Calculations on Ba on Hf's site next to Ta on Hf's site in monoclinic HfO2 in P21/c (charge -1, atom: Ta with 7 O at 1.90 to 2.27 Å, part of the defect) with r²SCAN ΔSCF (remark: such values missed their lab check, which had only other elements; the frozen core may make Ta's shifts 10 to 20% too large) yield a core-level Ta 4f binding-energy shift (relative to Ta on Hf's site at charge +1) of -0.72 eV, an initial-state part of the Ta 4f shift (relative to Ta on Hf's site at charge +1) of -0.73 eV and a final-state (screening) part of the Ta 4f shift (relative to Ta on Hf's site at charge +1) of 0.01 eV. With PBEsol, we obtain for the band of the W-C stretch of CH bonded to two C and W (mixed with the skeletal bend at CH bonded to two C and three W; bend of CH bonded to two C and W; the higher in wavenumber of 2 such; one mode per cell) at the reacting site after the step RuCp2 → Ru(C5H5)* + C5H5* on W(110) (clean) (supercell cross-section 1.1 nm²) (remark: not checked against measurements; the product may have lower forms) an infrared intensity (per cell, field normal to the surface) of 0.1 km/mol. With LC-ωPBE-D3(BJ)/SMD//B3LYP-D4, we obtain for the aqueous cleavage of the Sn-O bond of Sn(CH3)(OH)2-OSn(OH)2CH3 (a cluster model of a tin-oxo resist) by F⁻ (3 further explicit waters, etchant at 1 mol/L, a path on which the metal first binds the new group) (remark: this method missed its lab check; the metal has fewer neighbors than in many solids, so may react far more easily than its film; the metal may hold too few waters; ωB97M-V's barriers on metals are below measured ones; forms with a further bridge, which can be much lower, were left out) a Gibbs energy barrier at 25 °C (largest rise from the reactants or any minimum reached first) of 28.7 kJ/mol and a log10 of the Eyring rate per bond in s⁻¹ (25 °C, 1 mol/L of etchant) of 7.8. With rev-vdW-DF2, we obtain for the reaction MoH2(EtCp)2* → MoH2(cyclo[C(CH2CH2)CHCHCHCH])(EtCp)* + H* on Mo(110) (remark: this method missed its lab check; an adsorbate's ring lies on the surface, and has nearly left its metal; it probably has a faster way to split) an activation barrier from the adsorbed reactant of 0.70 eV.